DFT results

formula; case; functional; remark; result
the reaction Mo(NH3)Cl3* → Mo(NH3)Cl2* + Cl* on Mo/N-terminated β-Mo2N(001); -; rev-vdW-DF2; -; "molybdenum-chlorine distance in the activated complex (bond being broken) 3.42 angstrom; abs(ν_imag) at the TS, rigid slab 40 cm-1; q_ads(TS), net Bader charge -0.90 e; zero-point energy contribution to the forward activation barrier -0.01 eV"
the reaction MoCl5* → MoCl4* + Cl* on Mo(110) precovered with 6.2 O per nm²; 1.12 nm² cell; rev-vdW-DF2; "the saddle has no imaginary mode on a rigid slab; the layer rearranges into a higher form than its reference, and a lower one may exist"; "molybdenum-chlorine distance in the activated complex (bond being broken) 3.23 angstrom; q_ads(TS), net Bader charge -1.54 e; zero-point energy contribution to the forward activation barrier -0.01 eV"